Simulation summary

Cu3Sn [No. 194], -1.5% uniaxial strain along [1-100]
functional: r²SCAN
remark: doubtful: the k-mesh, or the interpolation on it, may be too coarse
energy relative to the unstrained cell: 0.657 meV/atom

Ca2Cu [No. 62], +3.6% uniaxial strain along [100], other dimensions held
functional: PET-OMat-S (machine-learned potential)
energy relative to the unstrained cell: 4.354 meV/atom
uniaxial stress, positive in tension: 1.211 GPa

HfPtSi [No. 216], +2% biaxial strain in the (110) plane
functional: PBE
energy relative to the unstrained cell: 12.16 meV/atom
mean in-plane stress, positive in tension: 5.055 GPa

LiAlS2 [P3m1], +1.5% biaxial strain in the (0001) plane
functional: PBEsol
energy relative to the unstrained cell: 2.667 meV/atom
mean in-plane stress, positive in tension: 1.539 GPa